Computed values

Calculations on Cr2Pd3Pt3 (Fmmm) with r2SCAN meta-GGA yield a Poisson's ratio (Hill average) of 0.323, a longitudinal speed of sound in a polycrystal of 4.592 km/s, a transverse speed of sound in a polycrystal of 2.350 km/s and an elastic Debye temperature of 319.8 K.